BaN4Ti2Zn [P6322] by r2SCAN meta-GGA -> enthalpy of formation -1.28 eV per atom
Ag2Be2S5Sn [P2/m] by r²SCAN+rVV10 -> enthalpy of formation -0.55 eV per atom